Compound; Symmetry; Theory; Remark; Result
Sc3Zr5; #65; r²SCAN; -; "interband imaginary permittivity ε″ at 0.5 eV 84; interband imaginary permittivity ε″ at 0.75 eV 60; interband imaginary permittivity ε″ at 1 eV 43; interband imaginary permittivity ε″ at 1.25 eV 31; interband imaginary permittivity ε″ at 1.5 eV 24; interband imaginary permittivity ε″ at 2 eV 15"
La5PdTe2; #55; r2SCAN+rVV10; -; "per-atom electron population of the occupied Te(5s) states 1.6; centre of gravity of the occupied Te 5s states with respect to the Fermi energy -12.27 eV; per-atom electron population of the occupied Te(5p) states 4.3; centre of gravity of the occupied Te 5p states with respect to the Fermi energy -4.12 eV"
Rb2CdCr2O8·2H2O; #2; r²SCAN; -; mean atomic volume 13.8 Å3/atom
Sc3Pd4Al4; #71; r²SCAN; -; "mean Sc Bader volume 11.8 Å3; mean Pd Bader volume 30.0 Å3; mean Al Bader volume 9.1 Å3"
LaY2Rh2; #63; r²SCAN; -; "bare intraband plasma frequency ħω_p 3.13 eV; lowest bare plasma energy over all polarisations 2.61 eV; lowest volume plasmon energy Ep 11.14 eV; total solar absorptance of an opaque surface 46 %; visible transmittance T_vis at a film thickness of 10 nm 25 %; width of the photon-energy range with hyperbolic dispersion 0.00 eV"
BaSn2O3; #74; r²SCAN; -; "calculated smallest valence-to-conduction band separation at the same k-point 1.11 eV; calculated band gap including spin-orbit coupling 0.93 eV"
AgSnTeS4; #74; r²SCAN; -; (ρλ)_max (worst transport axis) 62.0 ×10⁻¹⁶ Ω m²
NbGaAl; #63; r²SCAN; -; "mean Nb Bader volume 17.1 Å3; mean Ga Bader volume 16.9 Å3; mean Al Bader volume 14.6 Å3"
Hf2Ru5GaSi2; #127; r²SCAN; -; "Hf-5d N(EF) per eV per Hf atom 0.25; Ru-4d N(EF) per eV per Ru atom 0.37; Ga-4s N(EF) per eV per Ga atom 0.010; Ga-4p N(EF) per eV per Ga atom 0.092; Si-3p N(EF) per eV per Si atom 0.089"
AgCoTe4; C2/m; r2SCAN+rVV10; metallic, and in good metals electrons carry most of the heat; "B/G 1.79; longitudinal speed of sound 3.36 km s⁻¹; vt 1.90 km s⁻¹; average speed of sound 2.12 km s⁻¹; Debye temperature (ΘD) 216 K; minimum lattice thermal conductivity 0.47 W/mK"
Cs4BaCa3F12; #229; r2SCAN shifted to the HSE06 gap; -; "refractive index in the long-wavelength limit 1.49; electronic part of the relative permittivity (εel) 2.23; refractive index at 589 nm 1.50; Abbe number 86; lowest photon energy with direct absorption coefficient α_dir ≥ 1 μm⁻¹ 8.66 eV; calculated onset energy in excess of the band gap Eg 0.07 eV"
SrScSn; #62; r²SCAN; -; "distance between the nearest scandium and tin atoms 3.03 Å; distance between the nearest strontium and tin atoms 3.45 Å"
Y3RuSi2; Pnma; r²SCAN; -; "Y-4d N(EF) per eV per Y atom 0.53; Ru-4d N(EF) per eV per Ru atom 0.56; Si-3p N(EF) per eV per Si atom 0.32"
K2IBr; #166; r2SCAN+rVV10 shifted to the HSE06 gap; -; "refractive index in the long-wavelength limit 1.68; electronic part of the relative permittivity (εel) 2.81; refractive index at 589 nm 1.71; Δn(λ → ∞) 0.003; Δn at 589 nm 0.003; Abbe number 31"
Fe3NiP2; Pmc21; r²SCAN; -; "plasma frequency 1.87 eV; √⟨v_F²⟩ 1.97 ×10⁵ m/s; interconnect figure of merit ρλ 30.2 ×10⁻¹⁶ Ω m²; smallest intraband plasma frequency 1.76 eV; largest intraband plasma frequency 2.06 eV; resistivity scaling figure of merit ρλ for the best axis 26.4 ×10⁻¹⁶ Ω m²"
Cs2RbK2ReO6; #12; r²SCAN; -; "hole mass 7° off [101] 4.4 m_e; hole mass 9° off [10−1] 11 m_e; mh* along b 42 m_e"
Be2(PO4)(OH)·2H2O; #14; r2SCAN+rVV10; -; "distance between the nearest hydrogen and oxygen atoms 0.96 Å; distance between the nearest phosphorus and oxygen atoms 1.53 Å; distance between the nearest beryllium and oxygen atoms 1.59 Å"
PtSi3As2; #1; r²SCAN; -; "shear modulus μ 77.7 GPa; Young's modulus of elasticity 191 GPa; Poisson's ratio (μ) 0.23; density 6.39 g/cm³; bulk modulus B 117 GPa; universal anisotropic index 0.82"
Ni3GaGe3; #148; r²SCAN; -; enthalpy of formation -0.17 eV per atom
Y2MnPt4Ga3; #115; r²SCAN; -; enthalpy of formation -1.00 eV per atom
YPt3Sb; I4mm; r²SCAN; -; "σ_abs/V for a small spherical nanoparticle in water at λ = 400–700 nm 14 μm²/μm³; σ_abs/V for a small spherical nanoparticle in water at λ = 700–1350 nm 4.2 μm²/μm³"
SrMnAl11; C2/m; r²SCAN; metallic, and in good metals electrons carry most of the heat; "B/G 1.67; longitudinal speed of sound 6.34 km s⁻¹; vt 3.66 km s⁻¹; average speed of sound 4.06 km s⁻¹; Debye temperature (ΘD) 466 K; minimum lattice thermal conductivity 1.1 W/mK"
Hf3NiRu2GaAl2; Amm2; r²SCAN; -; "Hf-5d N(EF) per eV per Hf atom 0.57; Ni-3d N(EF) per eV per Ni atom 0.48; Ru-4d N(EF) per eV per Ru atom 0.50; Ga-4s N(EF) per eV per Ga atom 0.018; Ga-4p N(EF) per eV per Ga atom 0.40; Al-3p N(EF) per eV per Al atom 0.44"
Ce4Mn4O11; Pm; HSE; -; calculated smallest valence-to-conduction band separation at the same k-point 1.85 eV